{"compound": "Pt8NiAg", "space_group": "No. 10", "method": "optPBE-vdW", "net moment [μB per atom]": 0.15}
{"compound": "ω-titanium", "system": "+2.4% strain applied along the [1-100] axis", "method": "r2SCAN meta-GGA", "remark": "without LO-TO splitting", "top optical phonon [cm⁻¹]": 233}
{"compound": "KMg3ZnPAs2", "space_group": "No. 25", "method": "DFT (PBEsol)", "elastic Debye temperature [K]": 233.5}
{"compound": "AuGeAs2", "space_group": "C2/m", "system": "+0.75% biaxial strain in the (010) plane", "method": "r2SCAN meta-GGA", "density of states within about 0.2 eV of the Fermi level [states/eV per atom]": 0.328, "mean Fermi velocity [10⁵ m/s]": 9.176, "energy relative to the unstrained cell [meV/atom]": 0.944, "mean in-plane stress, positive in tension [GPa]": 1.024}